Q: What does rev-vdW-DF2 with HSE06 band edges give for Zr at the Zn position (Zr_Zn) in ordered Mg₀.₁₂₅Zn₀.₈₇₅Se (F4̄3m) (chemically ordered alloy, 4b position with a first shell of 4 Se at a mean radius of 2.47 Å, each μ fixed at its elemental-phase value) (remark: not checked against measurements)?
A: The formation energy with the Fermi level at midgap is 0.10 eV and the favored charge state for the Fermi level at the gap center is 2 e.

Q: What does DFT-HSE06 give for Rh at the Ti position (Rh_Ti) in tetragonal perovskite lead titanate (using elemental reference phases for the atomic chemical potentials) (remark: a hybrid suits this metal reservoir poorly; not checked against measurements)?
A: The formation energy with the Fermi level at midgap is 7.68 eV, the favored charge state for the Fermi level at the gap center is -1 e, the formation energy at the VBM for charge state +1 is 7.98 eV, the formation energy at the VBM for charge state 0 is 8.42 eV and the formation energy at the VBM for charge state -1 is 9.24 eV.